DFT results

r²SCAN predicts that BaZnSn [P63/mmc] has a mean on-site interatomic force constant (IFC) for Ba of 48 N/m, a mean on-site interatomic force constant (IFC) for Zn of 63 N/m and a mean on-site interatomic force constant (IFC) for Sn of 84 N/m.

r²SCAN predicts that Ba2MgIrO6 [Fm-3m] has a mean on-site interatomic force constant (IFC) for Ba of 114 N/m, a mean on-site interatomic force constant (IFC) for Mg of 126 N/m, a mean on-site interatomic force constant (IFC) for Ir of 741 N/m and a mean on-site interatomic force constant (IFC) for O of 182 N/m.

r²SCAN predicts that tetragonal Na2PtH4 [I4/mmm] has a mean on-site interatomic force constant (IFC) for Na of 36 N/m, a mean on-site interatomic force constant (IFC) for Pt of 370 N/m and a mean on-site interatomic force constant (IFC) for H of 96 N/m.

r²SCAN predicts that monoclinic CaTiO3 [P21/c] has a mean on-site interatomic force constant (IFC) for Ca of 135 N/m, a mean on-site interatomic force constant (IFC) for Ti of 469 N/m and a mean on-site interatomic force constant (IFC) for O of 208 N/m.